Computed values

C on S's site beside C on S's site in the same plane in free-standing monolayer 2H-MoS2 was studied in rev-vdW-DF2 (remark: not checked against measurements), where its formation energy when neutral (from graphite and α-S) equals 7.43 eV.
Within r2SCAN+rVV10, an adatom of B on free-standing monolayer 2H-WSe2 (remark: the same atoms are lower as another defect; not checked against measurements) is found to have a neutral formation energy referenced to α-B of 4.17 eV.
Within DFT-HSE06, W-site Fe in free-standing 2H-WS2 single layer (remark: a hybrid suits the metal reservoir poorly; a lower bound, as the guest's own compounds aren't counted; not checked against measurements) is found to have an E_f (q = 0, W-rich, μ_Fe = μ(bcc Fe)) of 3.40 eV and an E_f (q = 0, S-rich, μ_Fe = μ(bcc Fe)) of 0.65 eV.